thermal atomic layer deposition of rhodium on Rh(100) using CpRh(C2H4)2 followed by O3 and then H2 (doses: 10 Pa for 2 s then 100 Pa for 10 s then 100 Pa for 10 s, with 5 s purges) was studied in a mean-field microkinetic model on optB88-vdW//rev-vdW-DF2 (worse than guessing on published processes) (remark: this model missed its lab check; the precursor already loosens a ligand as it lands; the model has no sink for the precursor's carbon, so any that stays limits growth; saturation is unsure, as dense layers rebuild the surface; self-limited growth), where its net areal density of Rh atoms added per cycle at 200 °C equals 2.3 atoms/nm², its net areal density of Rh atoms added per cycle at 300 °C equals 2.1 atoms/nm² and its net areal density of Rh atoms added per cycle at 400 °C equals 2.0 atoms/nm².